crystal  case  method  remark  mean initial-state ΔE_B(O 1s) relative to the same atoms with no defect [eV]
low-density a-InGaZnO4 (ρ = 5.53 g/cm³)  10 non-hydroxyl O atoms (those within 4 Å of the defect) at interstitial H (charge -1; as a hydroxyl; nearest metals Ga at 2.4 Å, In at 2.8 Å, In at 2.8 Å, Ga at 2.9 Å and Zn at 2.9 Å)  r2SCAN meta-GGA  not checked against measurements; a learned potential made the glass; it may ionize in a larger cell; metals trap two of the electrons, and in HSE06 such forms are almost never as stable as charge +1; includes a lasting rearrangement of the glass; without the cell's charged background, about 0.2 eV higher per unit of positive charge  -0.07
amorphous In-Ga-Zn-O (In:Ga:Zn = 3:1:2)  9 non-hydroxyl O atoms (those within 4 Å of the defect) at interstitial H (charge +1; as a hydroxyl; nearest metals Zn at 2.4 Å, In at 2.7 Å, In at 2.7 Å, In at 2.7 Å and Ga at 3.4 Å)  r2SCAN meta-GGA  not checked against measurements; a learned potential made the glass; without the cell's charged background, about 0.2 eV higher per unit of positive charge  0.13